crystal  symmetry  system  functional  result
Ba2ZnO2Br2  C2/m  -  r²SCAN+rVV10  magnetization M 0.00 μB per atom
AlLa2  No. 140  -  PBE  calculated E_gap 0.00 eV
Ba2NH  R-3m  -  r²SCAN+rVV10  magnetization M 0.00 μB per atom
SrBa2TeO6  No. 12  -  r2SCAN  mass per unit volume 6.12 g/cc; decomposition energy (negative if stable) -45 meV/atom; cohesive energy 5.08 eV per atom
Cu2BiYS4  No. 10  -  r2SCAN  formation energy from the elements -0.95 eV per atom
InKTe2  No. 119  -  r²SCAN+rVV10  formation energy from the elements -0.82 eV per atom
Na2AuAs  Cmcm  gap: G0W0, wavelength: 589, thickness: 100  r2SCAN  calculated Kane energy at the minimum direct band gap 0.70 eV
OsV4Si3  No. 115  -  r2SCAN  frequency of the highest optical mode at q = 0 neglecting LO–TO splitting 510 cm-1; frequency of the lowest-lying optical mode 109 cm-1; phonon ω_rms 261 cm-1